We ran r2SCAN+rVV10 on C12H10Cl2HgN2 [No. 2] and found that its electrons per atom (filled shells, C 2p) is 2.8, its band centre from the valence band top (filled shells, C 2p) is -4.79 eV, its electrons per atom (filled shells, Cl 3p) is 5.6 and its band centre from the valence band top (filled shells, Cl 3p) is -1.36 eV. When rubidium copper vanadium telluride (RbCuVTe3) [No. 11] is calculated with r2SCAN+rVV10, the electron mass (along b) is 1.0 m_e, the electron mass (at 4° from a) is 2.2 m_e and the electron mass (at 4° from the normal to the ab plane) is 12 m_e. When the Fe-Ru compound FeRu [No. 123] is calculated with r²SCAN, the states at the Fermi level is 0.72 per eV per atom. We ran r2SCAN+rVV10 on C14H18O6 [No. 2] and found that its electron mass (at 7° from [1−1−1]) is 2.9 m_e, its electron mass (at 21° from [1−11]) is 5.1 m_e and its electron mass (at 17° from [110]) is 10 m_e. When scandium aluminum boride (Sc3Al2B2) [No. 65] is calculated with r²SCAN, the log moment slope with log volume is 3.73 and the hydrostatic bulk modulus is 108 GPa. We ran r²SCAN on magnesium iron iridium boride (Mg2FeIr5B2) [No. 127] and found that its energy of formation is -0.5 eV/atom. When C3H5N5O6 [No. 2] is calculated with r2SCAN+rVV10, the bulk modulus is 21 GPa. We ran r2SCAN+U on lanthanum copper palladium oxide (La2CuPdO6) [No. 14] and found that its electrons per atom (filled shells, Pd 4d) is 7.9, its band centre from the valence band top (filled shells, Pd 4d) is -3.55 eV, its electrons per atom (filled shells, O 2p) is 4.9 and its band centre from the valence band top (filled shells, O 2p) is -2.44 eV.